{"compound": "YSc2N3", "space_group": "P-3m1, #164", "system": "neutral scandium on the yttrium site (Sc_Y), 24-atom cell, from the pure elements", "method": "DFT (PBEsol)", "E_f [eV]": -0.43}
{"compound": "ordered Ge1.5Si1.5N4", "space_group": "P-6, #174", "system": "neutral germanium on the silicon site (Ge_Si), 28-atom cell, from the pure elements", "method": "DFT (PBE)", "E_f [eV]": 2.51}
{"compound": "Ti3SrBa2O9", "space_group": "P4mm, #99", "system": "neutral oxygen vacancy defect (v_O) (site 5 of 6), 30-atom cell, from the pure elements", "method": "vdW-DF-C09", "remark": "doubtful: it includes the strain energy of another functional's geometry", "E_f [eV]": 6.25}
{"compound": "La4Sb3", "space_group": "I-43d, #220", "system": "neutral antimony vacancy defect (v_Sb), 28-atom cell, La-rich", "method": "r2SCAN meta-GGA", "remark": "doubtful: it includes the strain energy of another functional's geometry", "E_f [eV]": 1.05}
{"compound": "CuTa", "space_group": "R-3m, #166", "system": "neutral hydrogen interstitial defect (H_i), 32-atom cell, Cu-rich", "method": "DFT (PBEsol)", "remark": "doubtful: it includes the strain energy of another functional's geometry", "E_f [eV]": -0.41}
{"compound": "ReWO6", "space_group": "P4/mmm, #123", "system": "neutral rhenium vacancy defect (v_Re), 32-atom cell, from the pure elements", "method": "DFT (PBEsol)", "remark": "doubtful: it includes the strain energy of another functional's geometry", "E_f [eV]": 12.79}
{"compound": "In2Ga3P3As2", "space_group": "Cm", "system": "neutral P vacancy (next to 1 Ga and 3 In), 30-atom cell, from the pure elements", "method": "revPBE", "remark": "doubtful: it includes the strain energy of another functional's geometry", "E_f [eV]": 2.30}
{"compound": "Au", "space_group": "Fm-3m, #225", "system": "neutral single vacancy (v_Au), 27-atom cell, from the pure elements", "observed": "Au (fcc, Fm-3m): vacancy formation energy = 0.94 eV (monovacancy, quenching)", "method": "DFT (PBEsol)", "E_f [eV]": 0.47}
{"compound": "V2Cr2O7", "space_group": "C2/m, #12", "system": "neutral interstitial oxygen (O_i), 33-atom cell, from the pure elements", "method": "DFT (PBE)", "E_f [eV]": -0.44}
{"compound": "GaInSc2N4", "space_group": "R-3m, #166", "system": "neutral nitrogen vacancy defect (v_N) (next to 3 Ga and 3 Sc), 32-atom cell, from the pure elements", "method": "DFT (PBEsol)", "E_f [eV]": 3.20}
{"compound": "Si4Ge3C", "space_group": "P-43m, #215", "system": "neutral carbon on the silicon site (C_Si), 32-atom cell, from the pure elements", "method": "optB88-vdW", "remark": "doubtful: it includes the strain energy of another functional's geometry", "E_f [eV]": 2.39}
{"compound": "Ga2AlAs3", "space_group": "P1", "system": "neutral As-on-Al antisite (site 2 of 2), 24-atom cell, from the pure elements", "method": "TPSS", "remark": "doubtful: it includes the strain energy of another functional's geometry", "E_f [eV]": 2.20}
{"compound": "ordered Si0.5Ge0.25Sn0.25", "space_group": "R3m, #160", "system": "neutral interstitial silicon (Si_i), 52-atom cell, from the pure elements", "method": "DFT (PBE)", "remark": "doubtful", "E_f [eV]": 2.68}
{"compound": "CeSrO3", "space_group": "P3m1, #156", "system": "neutral copper interstitial defect (Cu_i), under -1.5% of biaxial strain in the (0001) plane (on the ordered crystal's own axes), 45-atom cell, from the pure elements", "method": "SevenNet-l3i5 (machine-learned potential)", "E_f [eV]": 2.16}
{"compound": "β-Sn3N4", "space_group": "P63/m", "system": "neutral Li interstitial, 28-atom cell, N-rich", "method": "vdW-DF-C09", "remark": "doubtful: it includes the strain energy of another functional's geometry", "E_f [eV]": -2.00}
{"compound": "MoWSe2Te2", "space_group": "P3m1, #156", "system": "neutral molybdenum vacancy defect (v_Mo), 24-atom cell, from the pure elements", "method": "RPBE", "remark": "doubtful: it includes the strain energy of another functional's geometry", "E_f [eV]": 3.59}